Within GGA-PBE, orthorhombic GaInPAs (space group Pmm2, #25) (biaxial ε_∥ = -0.75%, (001) plane) is found to have a maximum first-shell bond length around indium of 2.629 Å and a strain perpendicular to the (001) plane of 0.698 %.

SrPbZr2O6 (space group Pmm2) was studied in SevenNet-l3i5 (machine-learned potential), where its incompressibility equals 118 GPa.

Within vdW-DF-C09, MgZn2O3 (space group I-4m2) (-2.4% biaxial strain in the (001) plane) is found to have a lowest zone-centre optic mode frequency (negative when imaginary) of 119.2 cm⁻¹.

Within rev-vdW-DF2, purple plague (AuAl2) (space group Fm-3m) is found to have a density of states within about 0.2 eV of the Fermi energy of 0.307 states/eV per atom and a ⟨v_F⟩ of 10.89 10⁵ m/s.

ZnSO4 (space group F-43m) was studied in r²SCAN (remark: doubtful: it includes the strain energy of another functional's geometry), where its formation energy per atom equals -1.52 eV/atom. Measurements on ZnSO4 (orthorhombic, Pnma) find a formation enthalpy of -982.8 kJ/mol (298 K).

Within HSE06+D3(BJ), cubic MoSTe (space group F-43m, #216) is found to have a computed energy gap of 0.00 eV.

cubic SnCu2Au (space group F-43m, #216) was studied in rVV10, where its formation energy per atom equals 0.09 eV/atom.

Within PBE0@PBE, a sheet of Ge4Te3S is found to have an electron affinity (EA) of 2.90 eV.